Calculated properties

1. intermetallic TiCo2Al2 in No. 139, H(i)^× center, supercell size: 25 atoms: DFT (PBEsol) (remark: doubtful) net μ_spin per cell 12.94 μ_B
2. LiTaIrAl in F-43m, (110) surface, 6.5 Å film: r²SCAN+SOC (remark: doubtful: it includes the strain energy of another functional's geometry) surface energy per unit area 2.44 J/m²
3. chalcopyrite-type SnZnSb2, Nb(Sn) center, 1/8 substitution: LDA+U (remark: doubtful: the moment doesn't fit the electron count, so bands are partly filled on this k-mesh) calculated E_gap (HOMO-LUMO) 0.000 eV
4. intermetallic CePdGa6 in No. 123: r2SCAN meta-GGA density of electronic states g(E) within roughly 0.4 eV on either side of the Fermi level 1.320 states/eV per atom
5. Al3BAs4 in No. 8: PET-MAD-S 1.6 (machine-learned potential) formation energy -0.35 eV per atom
6. (11-20) PdCsO6I surface in No. 149, slab thickness = 7.7 Å: r2SCAN meta-GGA electron affinity (EA) 5.73 eV
7. zirconium titanium tantalum nitride (Zr3Ti3Ta2N2) in No. 69: SevenNet-l3i5 (machine-learned potential) K_0 134 GPa
8. indium selenide (In3Se4), Vac(In)^× center (6-fold site) in a sheet, supercell size: 28 atoms: DFT (PBEsol) (remark: doubtful) vacuum work function 5.73 eV
9. lanthanum zinc nitride (LaZn3N3) in No. 194: DD-RSH-CAM calculated max. energy gap near E_F 1.962 eV, calculated E_gap (HOMO-LUMO) 1.962 eV
10. Ga7As6Sb in Cm, Ge substituting for As (site 1 of 3), 1 in 12: r2SCAN meta-GGA cell length a 7.034 Å, unit-cell edge length b 28.44 Å, lattice parameter c 4.048 Å, mean distance between the dopant and its 4 nearest neighbours 2.431 Å, lattice volume change on a per-atom basis 0.079 %
11. potassium scandium selenide (KScSe2) in No. 164, (10-10) surface, slab thickness = 13.6 Å: N12-SX calculated direct band gap 2.653 eV
12. InGaSSe in Pmn21, neutral Ga-on-In antisite, 32-atom cell, from the pure elements: HSE06 hybrid DFT (remark: doubtful: it includes the strain energy of another functional's geometry) ΔE_f -0.02 eV